Calculated properties

[revPBE] ordered GeS0.5Se0.25Te0.25 in #119 (remark: doubtful: it includes the strain energy of another functional's geometry): formation energy = -0.08 eV/atom
[MACE-MPA-0 (machine-learned potential)] VCo2Si6 in #164: elastic constant C44 = 86.64 GPa
[SevenNet-0 (machine-learned potential)] Cs2CaV4O12 in #123: elastic constant C44 = 9.97 GPa, Poisson's ratio (Hill average) = 0.346, longitudinal speed of sound in a polycrystal = 4.409 km/s, transverse speed of sound in a polycrystal = 2.138 km/s, elastic Debye temperature = 270.0 K
[PBEsol] W2MoSi6 in #21, (100) plane strained biaxially by +2.4%, remaining dimensions unchanged (remark: without LO-TO splitting): highest zone-center phonon frequency = 391 cm-1